First-principles data

CuAg3Ba4 (Pmm2), neutral barium vacancy (V_Ba) (next to 7 Ag), 32-atom simulation cell, with respect to the elemental phases; LDA (remark: doubtful: it includes the strain energy of another functional's geometry); defect formation energy: 2.62 eV
In2La6C (Fm-3m), neutral indium on the lanthanum site (In_La), 36-atom simulation cell, with respect to the elemental phases; r2SCAN; defect formation energy: 0.10 eV